{"compound": "B1 C57 Cd1 Na7", "space_group": "P1", "system": "wavelength: 633, thickness: 10", "method": "DFT-PBEsol", "redness a*": 38, "yellowness b*": -14, "chroma C*": 41, "share of sunlight that a flat surface absorbs [%]": 56, "transmittance of daylight through a film 10 nm thick [%]": 93, "width of the hyperbolic range of photon energy [eV]": 1.34}
{"compound": "KBaAu2 intermetallic", "space_group": "Fm-3m", "system": "wavelength: 633, thickness: 10", "method": "DFT-PBEsol", "redness a*": -5, "yellowness b*": -20, "chroma C*": 21, "share of sunlight that a flat surface absorbs [%]": 55, "transmittance of daylight through a film 10 nm thick [%]": 68, "width of the hyperbolic range of photon energy [eV]": 0.00}
{"compound": "CaHf3S6 (calcium hafnium sulfide)", "space_group": "C2/m", "system": "wavelength: 633, thickness: 10", "method": "DFT-PBEsol", "redness a*": -11, "yellowness b*": -13, "chroma C*": 17, "share of sunlight that a flat surface absorbs [%]": 61, "transmittance of daylight through a film 10 nm thick [%]": 68, "width of the hyperbolic range of photon energy [eV]": 0.89}
{"compound": "magnesium diazide", "space_group": "P63/m", "system": "wavelength: 800, thickness: 10", "method": "DFT-PBEsol", "redness a*": 2, "yellowness b*": -15, "chroma C*": 15, "share of sunlight that a flat surface absorbs [%]": 46, "transmittance of daylight through a film 10 nm thick [%]": 69, "width of the hyperbolic range of photon energy [eV]": 0.00}